LAK predicts that InGa4As5 [R3m] has an electron effective mass of 0.08 m_e.
DFT (PBE) predicts that AlGa3O6 [R3] has an electron effective mass of 0.26 m_e.
DFT (PBE) gives Li4ScNbN4 [P2/m] an electron effective mass of 0.58 m_e.
GLLB-SC gives Y2SiGeO7 [Cm] (-3% uniaxial strain along [010], other dimensions held) an electron effective mass of 0.54 m_e.
rev-vdW-DF2 predicts that brucite MgH2O2 [P-3m1] has an electron effective mass of 0.44 m_e.
mBJ predicts that Ba2SrTi2SnO9 [Cmmm] (remark: doubtful) has an electron effective mass of 1.99 m_e.
r2SCAN meta-GGA predicts that MgCd2Zn3O6 [Cm] (+2.4% biaxial strain in the (100) plane) has an electron effective mass of 0.18 m_e.
DFT-LDA predicts that AlGe2TaO6 [Fm-3m] (at 5 GPa) has an electron effective mass of 0.27 m_e.
DFT (PBE) predicts that Mg2HfSnO6 [P4/mmm] has an electron effective mass of 0.24 m_e.
DFT (PBEsol) predicts that vacancy-ordered double perovskite rubidium hexaiodoplatinate(IV) (remark: doubtful: the gap is so narrow that the bands may be inverted) has an electron effective mass of 0.29 m_e.
DFT (PBE) gives cubic barium metatitanate (-4.5% biaxial strain in the (110) plane) an electron effective mass of 0.52 m_e. Measurements on unstrained BaTiO3 (P4mm) find an electron mass of 6.5 m_e.
DFT (PBE) predicts that PbCaZrSnO6 [F-43m] (remark: doubtful) has an electron effective mass of 0.37 m_e.
r2SCAN meta-GGA predicts that Zn2SSe [P3m1] (-0.5% biaxial strain in the (0001) plane) has an electron effective mass of 0.17 m_e.
LDA (VWN) gives LaLu2ScO6 [P3m1] an electron effective mass of 1.29 m_e.
PW91 predicts that rocksalt sodium fluoride [Fm-3m] has an electron effective mass of 0.56 m_e.
TASK gives zincblende aluminum monophosphide an electron effective mass of 0.31 m_e.
DFT (PBEsol) gives CaTi2GeO6 [Fm-3m] (at 9 GPa) an electron effective mass of 0.54 m_e.
r2SCAN meta-GGA gives BeZn3S4 [P3m1] (+1% biaxial strain in the (11-20) plane) an electron effective mass of 0.23 m_e.
r2SCAN+D4 gives AlB3N4 [P3m1] (-1% biaxial strain in the (11-20) plane) an electron effective mass of 0.69 m_e.
SCAN gives BaPbHf2O6 [Pmm2] (+0.8% uniaxial strain along [001]) an electron effective mass of 0.95 m_e.
PBE+D3(BJ) predicts that W2S3Se [Cm] (remark: doubtful) has an electron effective mass of 0.51 m_e.
r2SCAN meta-GGA predicts that a two-dimensional crystal of Sb2Se2Te (+0.75% uniaxial strain in its plane, at right angles to a shortest lattice vector) has an electron effective mass of 0.12 m_e.
DFT-LDA predicts that Sn4S5Se3 [R3m] (+1.6% biaxial strain in the (0001) plane) has an electron effective mass of 0.34 m_e.
LAK gives Mg3ZnO4 [Cmmm] (-1.6% uniaxial strain along [010]) an electron effective mass of 0.33 m_e.
r2SCAN+D3(BJ) predicts that InGa2Al3P6 [P31m] has an electron effective mass of 0.31 m_e.
DFT-LDA gives Zr3HfO8 [P4/mmm] (at 1.5 GPa) an electron effective mass of 0.77 m_e.
WC predicts that 3C-SiC [F-43m] (+2.4% uniaxial strain along [001]) has an electron effective mass of 0.29 m_e. Experimentally, unstrained SiC (zincblende, F-43m) has an electron mass of 0.31 m_e.
DFT (PBEsol) gives Ba2ZrPbO6 [Fm-3m] (-1.5% biaxial strain in the (111) plane) an electron effective mass of 0.37 m_e.
DFT (PBEsol) predicts that SiO2 [Ama2] (+1% biaxial strain in the (100) plane) has an electron effective mass of 0.56 m_e. Measurements on SiO2 (amorphous) find an electron mass of 0.5 m_e (film, tunnelling effective mass, thermally grown thin oxide, Fowler-Nordheim tunnelling).
r2SCAN meta-GGA predicts that InGaN2 [P3m1] has an electron effective mass of 0.09 m_e.
vdW-DF-C09 predicts that a sheet of ZrSSe has an electron effective mass of 1.03 m_e.
DFT (PBE) gives SrPbTi2O6 [I-42m] (remark: doubtful) an electron effective mass of 0.66 m_e.